Calculated properties

According to DFT-LDA, In substituting for Ti in a sheet of TiS2 (1 in 12) has a substitutional energy of 3.92 eV.

According to DFT (PBE), the As_Se defect in rocksalt lead monoselenide [Fm-3m] (1 in 16) (remark: doubtful: it includes the strain energy of another functional's geometry) has a substitutional energy of 1.63 eV.

At the vdW-DF-cx level, Fe substituting for W in WMoTe4 [P-6m2] (1 in 4) (remark: doubtful: it includes the strain energy of another functional's geometry) shows a substitutional energy of 0.94 eV.

According to SevenNet-l3i5 (machine-learned potential), the Mn_Au defect in bcc gold (1 in 32) has a substitutional energy of -0.13 eV.

At the PET-OMat-S (machine-learned potential) level, the In_Sn defect in ZrSnSe4 [P2/m] (under -3% of biaxial strain in the (100) plane ({0001} on the underlying hexagonal axes), 1 in 4) (remark: doubtful: it includes the strain energy of another functional's geometry) shows a substitutional energy of 0.13 eV.

At the PBE+D3(BJ) level, the Cl_Se defect (site 1 of 3) in ordered BiSbS1.5Se1.5 [Cm] (1 in 9) shows a substitutional energy of -0.23 eV.

According to PET-OMAD-S (machine-learned potential), Mg substituting for Ag in Y2CoAgSb2 [R3m] (1 in 4) has a substitutional energy of 1.12 eV.

At the DFT (PBEsol) level, the Zr_W defect in NbWCN [Pmm2] (under -4.5% of biaxial strain in the (010) plane (on the ordered crystal's own axes), 1 in 8) shows a substitutional energy of -0.51 eV.

At the r2SCAN+rVV10 level, the As_Te defect (next to 3 Mo) in ordered W0.5Mo0.5Se1.5Te0.5 [P3m1] (1 in 6) (remark: doubtful: it includes the strain energy of another functional's geometry) shows a substitutional energy of 0.68 eV.

According to r2SCAN meta-GGA, the Sn_In defect (site 2 of 2) in CuIn2Al3O8 [P1] (1 in 4) (remark: doubtful: it includes the strain energy of another functional's geometry) has a substitutional energy of 1.72 eV.

At the DFT (PBE) level, the Pb_V defect in VInB2O6 [R-3] (1 in 4) shows a substitutional energy of 3.40 eV.

According to PET-OMat-S (machine-learned potential), the Hg_In defect in Sc5In2N7 [Immm] (1 in 4) has a substitutional energy of 2.94 eV.